Calculated properties

compound  symmetry  case  method  remark  result
IrPtGe4(110) slab  #141  8.4 Å film  r²SCAN+rVV10+SOC  doubtful  near-Fermi-level density of states (DOS, window half-width ≈ 0.2 eV) 0.441 states/eV per atom
Ta5Mo2  -  (001)-oriented film, about 14 Å thick ({310} on the underlying cubic axes), with Hf for the outermost Ta  HSE  -  near-Fermi-level density of states (DOS, window half-width ≈ 0.2 eV) 0.821 states/eV per atom
Y3Pt2AuZn3  #189  -  r²SCAN+SOC  -  near-Fermi-level density of states (DOS, window half-width ≈ 0.2 eV) 0.635 states/eV per atom
PrRuGe(100) slab  #129  4.2 Å film  BEEF-vdW  -  near-Fermi-level density of states (DOS, window half-width ≈ 0.2 eV) 2.296 states/eV per atom; spin polarisation near the Fermi level 62.30 %; maximum site-projected spin moment 2.019 μB
Cr2PdTe6  P-31m  sheet, 1 layer  rVV10  -  near-Fermi-level density of states (DOS, window half-width ≈ 0.2 eV) 0.419 states/eV per atom; spin polarisation near the Fermi level 49.31 %; maximum site-projected spin moment 2.805 μB
Ir4Rh  R-3m  (10-11) surface, 4.7 Å film  r²SCAN  -  near-Fermi-level density of states (DOS, window half-width ≈ 0.2 eV) 1.409 states/eV per atom
NiZnAl4(110) slab  #141  6.1 Å film  r²SCAN  -  near-Fermi-level density of states (DOS, window half-width ≈ 0.2 eV) 0.462 states/eV per atom
Rh3Si(101) slab  #140  6.5 Å film  HSE  -  near-Fermi-level density of states (DOS, window half-width ≈ 0.2 eV) 0.591 states/eV per atom
Ta2InSe2S2  Imm2  -  r²SCAN-L  -  near-Fermi-level density of states (DOS, window half-width ≈ 0.2 eV) 0.386 states/eV per atom
NbMoSe3Te  #31  two-dimensional crystal, 2 layers  vdW-DF-cx  -  near-Fermi-level density of states (DOS, window half-width ≈ 0.2 eV) 0.831 states/eV per atom
Sc4PdNi2Zn(10-10) slab  #166  3.9 Å film  r²SCAN  -  near-Fermi-level density of states (DOS, window half-width ≈ 0.2 eV) 0.737 states/eV per atom
Ru2CoNi  #166  -  r²SCAN  doubtful  near-Fermi-level density of states (DOS, window half-width ≈ 0.2 eV) 1.031 states/eV per atom; ⟨vF⟩ 3.949 10⁵ m/s; spin polarisation near the Fermi level 0.67 %; maximum site-projected spin moment 1.925 μB
Mg3PdIn(100) slab  #12  10.2 Å film  GGA-PBEsol  doubtful  near-Fermi-level density of states (DOS, window half-width ≈ 0.2 eV) 0.384 states/eV per atom
CaAuZn2  -  (010)-oriented film, about 10 Å thick (on the ordered crystal's own axes)  r²SCAN  -  near-Fermi-level density of states (DOS, window half-width ≈ 0.2 eV) 0.534 states/eV per atom
HfGe  #225  -  GGA-PBEsol  -  near-Fermi-level density of states (DOS, window half-width ≈ 0.2 eV) 0.269 states/eV per atom; ⟨vF⟩ 4.864 10⁵ m/s
TaNbSe8(100) slab  #89  11.8 Å film  GGA-PBEsol  -  near-Fermi-level density of states (DOS, window half-width ≈ 0.2 eV) 0.424 states/eV per atom
Mn5Co  P-62m  (10-10) surface, 14.7 Å film  GGA-PBEsol  -  near-Fermi-level density of states (DOS, window half-width ≈ 0.2 eV) 1.360 states/eV per atom
ScIrCoGa(110) slab  #216  12.9 Å film  GGA-PBEsol  -  near-Fermi-level density of states (DOS, window half-width ≈ 0.2 eV) 0.573 states/eV per atom
ScTe(110) slab  #129  8.4 Å film  r²SCAN  -  near-Fermi-level density of states (DOS, window half-width ≈ 0.2 eV) 0.491 states/eV per atom
VMo4  C2/m  (010) surface, 4.4 Å film  rMS-RPBEl  -  near-Fermi-level density of states (DOS, window half-width ≈ 0.2 eV) 1.183 states/eV per atom
VS(11-20) slab  #187  9.3 Å film  GGA-PBEsol  -  near-Fermi-level density of states (DOS, window half-width ≈ 0.2 eV) 0.775 states/eV per atom; spin polarisation near the Fermi level 3.82 %; maximum site-projected spin moment 1.395 μB
MoCrC  #156  -  r²SCAN  -  near-Fermi-level density of states (DOS, window half-width ≈ 0.2 eV) 0.628 states/eV per atom; ⟨vF⟩ 4.415 10⁵ m/s
Mn6Ge2P(10-10) slab  #189  10.9 Å film  r²SCAN+rVV10  -  near-Fermi-level density of states (DOS, window half-width ≈ 0.2 eV) 0.380 states/eV per atom; spin polarisation near the Fermi level -22.92 %; maximum site-projected spin moment 3.750 μB
MnFeAl2  -  (110)-oriented film, about 8 Å thick  HSE  -  near-Fermi-level density of states (DOS, window half-width ≈ 0.2 eV) 0.280 states/eV per atom; spin polarisation near the Fermi level -12.93 %; maximum site-projected spin moment 3.755 μB